DFT results

| Formula | Space group | Case | Functional | Remark | Formation energy [eV atom⁻¹] |
|---|---|---|---|---|---|
| Mg1 Ni4 Zr1 | No. 216 | - | HSE | doubtful: it includes the strain energy of another functional's geometry | -0.33 |
| Bi2 Cu1 In4 Ni1 Pd2 | No. 156 | superlattice with a 1 + 1 repeat | r²SCAN | - | -0.14 |
| Ni4 Sc1 Zn1 | No. 216 | - | WC | doubtful: it includes the strain energy of another functional's geometry | -0.43 |
| Ba2 Ga1 Hg3 Sr2 | No. 25 | superlattice with a 1 + 1 repeat | PET-OMat-S (machine-learned potential) | - | -0.44 |
| Ba1 Cu1 Li1 O2 | No. 115 | superlattice with a 2 + 2 repeat | r²SCAN | - | -1.84 |
| PbFCl-type lanthanum fluoride selenide | No. 129 | - | HSE | - | -3.25 |
| Co1 Mn1 N2 | No. 115 | superlattice with a 4 + 4 repeat | GGA-PBEsol | - | -0.28 |
| F2 S1 Sc2 Se1 | No. 99 | superlattice with a 1 + 1 repeat | RPA@r2SCAN | - | -2.88 |
| Co1 Cu1 F4 | No. 65 | superlattice with a 1 + 1 repeat | DFT-LDA | doubtful: it includes the strain energy of another functional's geometry | -1.67 |
| Au1 Ga2 In1 La1 | No. 44 | - | MACE-MPA-0 (machine-learned potential) | - | -0.60 |
| Li1 Na1 S4 Ti2 | No. 10 | superlattice with a 1 + 1 repeat | BLYP | doubtful: it includes the strain energy of another functional's geometry | -1.49 |
| Ga1 Ge1 Si1 Y1 | No. 123 | superlattice with a 2 + 2 repeat | TM | doubtful: it includes the strain energy of another functional's geometry | -0.50 |
| Pd2 Pt1 Yb1 | No. 123 | - | MACE-MPA-0 (machine-learned potential) | - | -0.72 |
| Cr1 Mn1 Re1 Ta4 W1 | No. 6 | superlattice with a 2 + 2 repeat | r²SCAN | - | -0.14 |
| Rb2InCuCl6 | Fm-3m | - | MACE-MPA-0 (machine-learned potential) | - | -1.44 |
| LaCuAuGe2 | I-4m2 | - | BLYP | doubtful: it includes the strain energy of another functional's geometry | -0.41 |
| Al2 As1 P1 | No. 164 | superlattice with a 2 + 2 repeat | PET-MAD-S 1.6 (machine-learned potential) | - | -0.36 |
| Al2 Co1 Pt2 | No. 44 | - | PET-OMat-S (machine-learned potential) | - | -0.52 |
| Li1 P1 S1 Se1 | No. 6 | - | OFR2 | - | -0.63 |
| Pb3 Se2 Sn1 Te2 | No. 8 | - | WC | doubtful: it includes the strain energy of another functional's geometry | -0.41 |
| UCo4Sn | F-43m | - | DFT-LDA | - | -0.17 |
| Co3 Nb2 Si1 | No. 194 | - | OFR2 | doubtful: it includes the strain energy of another functional's geometry | -0.47 |
| Ag1 Co3 Nb1 Ta1 | No. 160 | - | GGA-PBEsol | - | 0.13 |
| Co1 Fe1 Zr4 | No. 97 | - | HSE | doubtful: it includes the strain energy of another functional's geometry | 0.12 |
| YCd3 | Fm-3m | - | GGA-PBEsol | - | -0.32 |
| Ge1 Ru2 Si1 | No. 164 | superlattice with a 3 + 3 repeat | r²SCAN | - | -0.42 |
| C1 Nb2 Si1 | No. 194 | - | BEEF-vdW | - | -0.59 |
| Nb1 Pt2 Si2 Ti1 | No. 14 | superlattice with a 2 + 2 repeat | r²SCAN | - | -0.97 |
| Ca4 Cd1 Mg3 | No. 229 | - | r2SCAN+SOC | - | -0.15 |
| Mo2 S2 Se1 Te1 | No. 156 | - | rev-vdW-DF2 | - | -0.72 |
| Ag4 As1 Bi2 P1 Sr4 | No. 156 | superlattice with a 1 + 1 repeat | OFR2 | - | -0.70 |
| V5Cu | P4/mmm | - | PET-OMAD-S (machine-learned potential) | - | 0.06 |